MgO:Be (rock salt, 12 Be_Mg in 16 f.u.), lowest-energy config. found, stress σ = 0, s.g. I4132; PBEsol (remark: not checked against measurements; the rock-salt cell is probably only metastable; the structure is a saddle, not a minimum; a negative frequency is imaginary); lowest Γ-point optical phonon frequency (32-atom cell, no LO-TO splitting): -253 cm^-1; highest optical phonon frequency at q = 0 (32-atom cell, no non-analytical correction): 807 cm^-1
SiCl3I* dissociation to SiCl3* + I* over Si-terminated TiSi(210) (lattice constants b < c < a); r2SCAN+rVV10//rev-vdW-DF2 (remark: the same calculation in rev-vdW-DF2 missed its lab check); activation energy (E_a) relative to the adsorbed reactant state: 0.24 eV; transition-state energy relative to the gas-phase reactant: -0.60 eV
GaN (space group P63mc), slip by 1/3[-12-10] on (10-10), between atomic planes 1.86 Å apart, under 3% tensile strain along the plane's normal, counting the work against that constant stress; r²SCAN (remark: not checked against measurements); unstable stacking-fault energy, relaxed only along the normal: 2327 mJ/m²; u_max/u_slip on the γ-line, with relaxation only perpendicular to the slip plane: 0.5; maximum restoring stress, relaxation along the plane normal only: 24.27 GPa
P63mc phase of ZnO incorporating 1.2×10²¹ Be atoms per cm³ in place of 2.78% of its Zn atoms, periodically repeated neutral dopants, lattice constants fixed at the undoped r2SCAN values, no SOC; LAK on r2SCAN geometries (remark: not checked against measurements); impurity scattering potential for electrons (rms matrix element times cell volume) at q = 0.60 Å⁻¹ and 1.05 eV from the conduction band edge: 37 eV Å³
diamond cubic elemental silicon (space group Fd-3m), pair made of Ge on a lattice site and an interstitial H atom (Ge_Si–H_i), charge -1, C3v symmetry, local vibrational mode: the 2nd highest of 2, a bend or wag of H across its bond to Si, 2-fold degenerate; r²SCAN; harm. freq.: 773 cm^-1; ω_harm (64-site cell, 1 k-point): 797 cm^-1; wavenumber ν̃ in the harmonic approximation for ²H on the defect's H site: 558 cm^-1
elementary step acac* + H2O* -> Hacac* + OH* on the Co(0001) surface, Hacac: acetylacetone (enol), acac: acetylacetonate; r2SCAN+rVV10//rev-vdW-DF2 (remark: the same calculation in rev-vdW-DF2 missed its lab check); activation barrier from reactants adsorbed at infinite separation: 0.62 eV
a rearranged form of bare β-Ga2O3(010), after replacing 5.1 O per nm² by 2 F each, 1.37 nm² cell; rev-vdW-DF2//r2SCAN+rVV10 (remark: a rebuilt layer, which a real surface needn't reach); vacuum level offset between the modified and unmodified surfaces (modified minus unmodified), referenced to the bulk-like region of the slab: 0.12 eV
free pair of neutral germanium atoms, zero of energy at infinitely separated atoms, lowest electronic state obtained; scalar-relativistic ωB97M-V (remark: not checked against measurements); pair interaction energy at an interatomic distance of 2 Å: -1.811 eV
CH3CCH on Co/Si-terminated CoSi2(110); optB88-vdW//rev-vdW-DF2 (remark: the same calculation in rev-vdW-DF2 missed its lab check on binding energies); ΔG of adsorption at 200 °C and a pressure of 10 Pa, harmonic adsorbate model: -1.07 eV; ΔG of adsorption at 300 °C and a pressure of 10 Pa, harmonic adsorbate model: -0.80 eV; ΔG of adsorption at 400 °C and a pressure of 10 Pa, harmonic adsorbate model: -0.52 eV
polar orthorhombic HfO2 doped with 50% Zr (cation-site basis), dopant-ordered by filling adjacent cation planes perpendicular to the Pca2_1 c axis in turn, supercell of Hf16Zr16O64, σ_ij = 0 for all components; r²SCAN (remark: not checked against measurements); VRH bulk modulus: 214 GPa; shear modulus (Voigt–Reuss–Hill average): 113 GPa
reaction Ni(CO)4* → Ni(CO)3* + CO* on Al/Ni-terminated NiAl(110) precovered with 6.4 CO per nm², periodic surface cell of 0.94 square nanometres; harmonic transition-state theory on optB88-vdW//rev-vdW-DF2 (remark: the same calculation in rev-vdW-DF2 missed its lab check on clean surfaces' barriers; may be too fast, as any rise to the separated fragments isn't counted); lg(k_fwd/s⁻¹) at 200 °C: 5.9; lg(k_fwd/s⁻¹) at 300 °C: 6.7; lg(k_fwd/s⁻¹) at 400 °C: 7.3
elementary step CH2NH* → CH2* + NH* on Al3Sc(111) with mixed Al/Sc termination; RPBE//rev-vdW-DF2 (remark: not checked against measurements); reaction energy with each species adsorbed separately: -1.01 eV
Zn(CH3)2 + AlH3 → ZnH(CH3) + AlH2(CH3) (gas-phase ligand exchange); collision-limit rate theory on PBE0-D3(BJ)//ωB97X-D3(BJ) (remark: not checked against measurements; no saddle was found, and the real rate may be far lower); upper-bound log₁₀[k_∞(100 °C)/(cm³ molec⁻¹ s⁻¹)]: -9.3; upper-bound log₁₀[k_∞(200 °C)/(cm³ molec⁻¹ s⁻¹)]: -9.3; upper-bound log₁₀[k_∞(300 °C)/(cm³ molec⁻¹ s⁻¹)]: -9.2; upper-bound log₁₀[k_∞(400 °C)/(cm³ molec⁻¹ s⁻¹)]: -9.2
trigonal lithium metaniobate, interstitial Ta atom (Ta_i); DD-RSH-CAM (remark: a lower state may be missing; an unsure finite-size correction; the guest may have taken a host atom's site; this method missed its lab check on levels); ZPL for capture of a valence-band hole (initial charge state +4): 4.81 eV; E_rel (h⁺ capture at q = +4): 0.86 eV; mean phonon energy E_ph for capture of a hole by the +4 charge state: 98 meV; HR factor S, lower limit (h⁺ capture, charge state +4): 8.8; classical barrier height E_b for nonradiative h⁺ capture at q = +4: 4.49 eV; E_em (radiative h⁺ capture, initial charge +4): 3.94 eV
pristine (001) facet of C54-type TiSi2, surface Si atom (bonded to 3 Si and 4 Ti, and to Al of the adsorbate; 0.6 Å below the adsorbate-free surface's top heavy atom) beside intact adsorbed AlMe3, adsorbate coverage of 0.64 per nm²; r2SCAN ΔSCF on r2SCAN+rVV10 geometries (remark: its lab check passed, but had no case like this; the thin slab distorts; the surface is metastable, as it has a lower form; a bond of the surface opens); Si 2p3/2 XPS peak position on a Fermi-referenced binding-energy scale calibrated with one measured line: 98.98 eV; ΔE_B(Si 2p3/2) relative to the substrate line: 0.01 eV; initial-state contribution to the Si 2p3/2 core-level shift relative to the substrate peak: -0.12 eV; ΔBE_final(Si 2p3/2) vs. substrate peak: 0.13 eV
nickel monosilicide (NiSi) (space group Pnma), free-standing 0.77 nm thick (100) film, 12-atomic-layer slab, Si-terminated on both sides, unrelaxed spacing of 0.87 Å to the subsurface Ni layer, ordered Cl adlayer (5.4 atoms/nm²) on the top surface, T = 300 K, transport along [010], projected onto atomic spheres; r²SCAN; G_layer/G_total (ballistic, layer 12 from the top, Si): 4.3 %
the gas-phase reaction Hf(CH3O)3Cp + SiH(NH2)3 → HfH(CH3O)3 + Si(NH2)3(cyclo[CHCHCHCHCH]), second reactant: a molecular model of a hydride on nitride; surface modeled: silicon nitride; transition-state theory with Eckart tunneling on r2SCAN-D4//ωB97X-D3(BJ) (remark: not checked against measurements; another of the model's groups binds in the highest saddle, which may lie too low); log₁₀ of the second-order rate constant (cm³ molecule⁻¹ s⁻¹) in the infinite-pressure limit at 100 °C: -30.0; log₁₀ of the second-order rate constant (cm³ molecule⁻¹ s⁻¹) in the infinite-pressure limit at 200 °C: -27.2; log₁₀ of the second-order rate constant (cm³ molecule⁻¹ s⁻¹) in the infinite-pressure limit at 300 °C: -25.3; log₁₀ of the second-order rate constant (cm³ molecule⁻¹ s⁻¹) in the infinite-pressure limit at 400 °C: -24.0
hydroxylated m-HfO2(-111) slab with 2.3 singly coordinated and 2.3 bridge-bonded OH groups per nm² of surface, Ru atom (bonded to 4 O, and to 2 O of the surface) of intact adsorbed RuO4, adsorbate coverage of 0.76 per nm²; r2SCAN on r2SCAN+rVV10 geometries; Ru Bader charge (ground state): 2.25 e
amorphous InGaZnO4 of low density (5.53 g/cm³), O atom (bonded to 4 In; 3.35 Å from the defect) at an O vacancy holding one H (charge -1; as H on metal; the missing O was bonded to 2 In and 1 Zn; nearest metals In at 2.0 Å, In at 2.1 Å, Zn at 2.7 Å, Zn at 3.5 Å and In at 3.6 Å); LAK on r2SCAN geometries (remark: such values missed their lab check; a learned potential made the glass; it may ionize in a larger cell; metals trap two of the electrons, and in HSE06 such forms are almost never as stable as charge +1); electric quadrupole coupling constant C_Q of the O-17 nucleus: 2.52 MHz
bare Ru(0001), (dimethylamino)dimethyl(octyl)silane adsorbed, 1.57 nm² cell; transition-state theory on optB88-vdW//r2SCAN+rVV10 (remark: not checked against measurements; crowded by its periodic images); activation energy for molecular desorption from the Arrhenius equation at 250 °C: 2.13 eV; log10 k_des (k_des in s⁻¹) for desorption of the intact molecule at 150 °C: -3.8; log10 k_des (k_des in s⁻¹) for desorption of the intact molecule at 250 °C: 1.0; log10 k_des (k_des in s⁻¹) for desorption of the intact molecule at 350 °C: 4.3; log10 k_des (k_des in s⁻¹) for desorption of the intact molecule at 450 °C: 6.6
freestanding ZrO2 membrane with (010) faces and 6 cation layers, derived from the monoclinic P21/c polymorph, adsorbate density 2 NH3/27 Å² on each face; one-shot HSE06 on r2SCAN+rVV10 orbitals and geometries (remark: not checked against measurements; sensitive to the arrangement of H); ionization energy shift with respect to the bare film (referenced to the bulk band edge, average of both faces): -3.26 eV
insertion CuI(g) + SiH2(g) → Cu(SiH2I)(g); PBE0-D3(BJ)//ωB97X-D3(BJ) (remark: the same calculation in ωB97M-V missed its lab check on transition metals' reaction enthalpies); enthalpy change of the reaction at 298 K: -227.4 kJ mol⁻¹
bare (0001)-oriented β-Si3N4 surface, Cl atom (bonded to Si, and to Si of the surface; Cl-Si 2.20 Å, Cl-surface Si 2.26 Å; one of 2 alike) of intact adsorbed SiCl4, adsorbate coverage of 0.67 per nm²; r2SCAN ΔSCF on r2SCAN+rVV10 geometries (remark: not checked against measurements; the surface is metastable, as it has a lower form; at best metastable, as a reacted form is lower); ΔE_B(Cl 2p3/2) relative to Si-bonded Cl in SiCl4 gas: -0.09 eV; ΔBE_initial(Cl 2p3/2) vs. Cl bonded to Si in SiCl4(g): 1.65 eV; final-state term of ΔBE(Cl 2p3/2) vs. gas-phase SiCl4 (reference Cl bonded to Si): -1.74 eV
gaseous SeH(OiPr), name: hydrido(isopropoxo)selenium; binary-encounter-Bethe (BEB) theory on Hartree-Fock orbitals with an ωB97M-V threshold (remark: not checked against measurements); total electron impact ionisation cross-section at 10 eV: 0.217 Å²; total electron impact ionisation cross-section at 12 eV: 0.680 Å²; total electron impact ionisation cross-section at 15 eV: 1.83 Å²; total electron impact ionisation cross-section at 20 eV: 4.72 Å²; total electron impact ionisation cross-section at 30 eV: 9.04 Å²; total electron impact ionisation cross-section at 50 eV: 12.7 Å²